interstitial F at the coincidence interface of tetragonal MoSi2(110) with TiN(001), 1 solute per 1.06 nm², 6:12 surface unit cell match, twist angle 1.7°, TiN strain 2.7% and -3.8% by r2SCAN (remark: not checked against measurements; an idealized interface, with no sites tried inside the TiN) => E_seg,FS (interstitial site in bulk MoSi2, solute on the MoSi2 fracture surface, negative if favourable) -6.24 eV